DFT results

TaNbC [P3m1, no. 156] was studied in GGA-PBEsol, where its lattice parameter a equals 3.102 Å, its lattice constant c equals 4.933 Å, its density ρ equals 11.55 g/cc and its average nearest-neighbor distance equals 2.178 Å.
Mn3NiF8 [P2/m, no. 10] was studied in SevenNet-l3i5 (machine-learned potential), where its bulk modulus equals 88 GPa.
Ga3InAlN5 [Cm, no. 8] (constrained to the Sc3InAlN5 lattice) was studied in r²SCAN, where its average nearest-neighbor distance equals 2.033 Å and its ⟨d_NN⟩ (Ga site, 6-fold coordination) equals 2.249 Å.
Mg5Cd3S8 [Cmm2] was studied in HSE06 (remark: doubtful: it includes the strain energy of another functional's geometry), where its ΔE vs. P-4 order equals 2.111 meV per atom.